Computed values

tetragonal CaGeH in P4/nmm, #129 by r2SCAN -> calculated band gap 0.00 eV
tetragonal copper beryllium hafnium telluride Cu2BeHfTe4 in P-42m, #111 by HSE06 -> calculated band gap 1.93 eV
orthorhombic intermetallic K2AgBi in Cmcm, #63 by HSE06 -> calculated band gap 1.19 eV
In3Te2Se in C2/m by r2SCAN -> calculated band gap 0.71 eV
monoclinic TaNbN2Cl2 in P21/m, #11 by r²SCAN+rVV10 -> calculated band gap 0.00 eV
tetragonal lanthanum cadmium tin antimonide LaCdSnSb in P4/nmm, #129 by r2SCAN -> calculated band gap 0.00 eV
LiRaF3 in Pm-3m by DD-r²SCANH with spin-orbit coupling -> calculated band gap 11.54 eV
ε-Fe2N-type ditungsten carbide by r2SCAN -> calculated band gap 0.00 eV [observed: W2C (orthorhombic, Pbcn): band gap 0 eV (metallic, no gap)]
trigonal silver platinum bromide Ag2PtBr6 in P-31m, #162 by r²SCAN+rVV10 -> calculated band gap 0.65 eV
Li2IrAl in F-43m by PBE -> calculated band gap 0.00 eV
rhombohedral calcium thorium nitride CaThN2 in R-3m, #166 by HSE06 -> calculated band gap 2.23 eV
trigonal Hg2W2TeSe3 in P3m1, #156 by HSE06 with spin-orbit coupling -> calculated band gap 1.02 eV